DFT results

At the LDA level, rhombohedral GeSb2S4 in R-3m shows a volume of 22 Å³/atom.
According to PBEsol, Ca3PBrI2 in Pm (remark: doubtful: it relaxed to a cell whose proportions differ from the given one's by over 8%) has a hole mass (harmonic mean over directions) of 1.199 m_e.
According to r2SCAN, Cs4AuCuAs2 in C2/m (at 4 GPa) (remark: doubtful) has a mean electronic relative permittivity of 7.237 and a long-wavelength refractive index (mean over directions) of 2.690.
At the PBEsol level, TiNbRuAl5 in P4/mmm shows an energy of formation of -0.3 eV/atom.
According to rev-vdW-DF2, monoclinic WAlN3 in P2_1/m has a mean electron mass of 0.68 m_e.
According to PET-OMAD-S (machine-learned potential), tetragonal Hg3La2Sr in P4/mmm has a volume of 29 Å³/atom.
According to r2SCAN+SOC, orthorhombic BiCs4AsSb4 in Fmm2 has a theoretical band gap of 0.5 eV.
At the r2SCAN+rVV10 level, orthorhombic NiAuHf2 in Amm2 shows a volume of 18 Å³/atom.
According to SOGGA, ScSb3S6 in R-3 has a hole mass (harmonic mean over directions) of 0.658 m_e.
At the AFQMC level, Ca2SeTe in R-3m shows a cohesive energy of 4.235 eV/atom.
According to vdW-DF2, cubic SnHgMg2 in Fm-3m has a theoretical band gap of 0.0 eV.
At the SevenNet-l3i5 (machine-learned potential) level, rhombohedral ordered Sc0.2Ga0.4Al0.4N in R3m shows a volume of 12 Å³/atom.
According to r2SCAN, tetragonal InPt2TiCa in I-4m2 has an energy of formation of -0.8 eV/atom.
According to PBEsol, La6N2Se3S in C2 has a volume of 24 Å³/atom.
According to PBEsol, cubic TiSr2GeO6 in Fm-3m (remark: doubtful) has a mean electron mass of 1.46 m_e.
According to RPA@r2SCAN, tetragonal Al2CoTi in P4/mmm has an energy of formation of -0.4 eV/atom.
According to HSE06, orthorhombic CaSrBaAs2 in Cmc2_1 has a theoretical band gap of 1.7 eV.
According to PBEsol, YCuAu2 in I4/mmm (on the lattice of YPtAu2) has a theoretical band gap of 0.0 eV.
At the MACE-MPA-0 (machine-learned potential) level, rhombohedral PbSi3CGe3 in R3m (remark: without LO-TO splitting) shows a top optical phonon of 551 cm-1.
According to r2SCAN, trigonal Zn2Au2ZrSr in P-3m1 (remark: doubtful) has a Drude plasma energy (along c) of 2.276 eV and a resistivity times mean free path, ρλ (along c) of 40.93 10⁻¹⁶ Ω m².
According to PBEsol, tetragonal MgSrS2 in P4/mmm has an elastic Debye temperature of 405.1 K.
According to PET-OMat-S (machine-learned potential), monoclinic ZnSr2NAs in P2_1/m has an energy of formation of -0.8 eV/atom.
At the HISS level, MgRh2NiC in P4/mmm (-1.6% biaxial strain in the (110) plane) (remark: without LO-TO splitting) shows a top optical phonon of 542 cm-1.
At the PBEsol level, Rb2GeF4Br2 in I4/mmm (+0.75% biaxial strain in the (100) plane) shows a static permittivity of 5.
According to HSE06+D3, monoclinic ordered InSeBr0.5I0.5 in Cm has a theoretical smallest direct gap of 2.332 eV.
According to PBEsol, monoclinic strontium metaniobate in C2/m has a bulk modulus of 96 GPa.
At the LDA level, monoclinic Al6SbAsTe4 in C2/m (remark: doubtful: it includes the strain energy of another functional's geometry) shows an energy of formation of -0.2 eV/atom.
At the PBEsol on HSE06 bands with spin–orbit coupling level, trigonal ordered In0.25Al0.75N in P3m1 shows an electron mobility at 300 K (mean over directions) of 491.1 cm²/(V s), an electron mobility at 300 K (in the basal plane) of 504.6 cm²/(V s), an electron mobility at 300 K (along c) of 464.1 cm²/(V s), a hole mobility at 300 K (mean over directions) of 24.60 cm²/(V s), a hole mobility at 300 K (in the basal plane) of 36.89 cm²/(V s) and a hole mobility at 300 K (along c) of 0.015 cm²/(V s).
At the HSE06 level, trigonal Cr2WO8 in P-3m1 shows a density of states within about 0.4 eV of the Fermi level of 0.235 states/eV per atom.
According to PBEsol+D3, rhombohedral BSiPN4 in R3 (+4.5% biaxial strain in the (10-10) plane) has a volume of 13 Å³/atom.
According to r2SCAN+D3(BJ), trigonal ordered PtSe1.2Te0.8 in P3m1 (+2.25% uniaxial strain along [11-20], other dimensions held) has a mean distance to the nearest neighbour of 2.586 Å, a shortest distance from Pt to its first shell of neighbours of 2.547 Å and a longest distance from Pt to its first shell of neighbours of 2.659 Å.
At the PET-OMat-S (machine-learned potential) level, TaRh2Cu in P4/mmm shows a volume of 14 Å³/atom.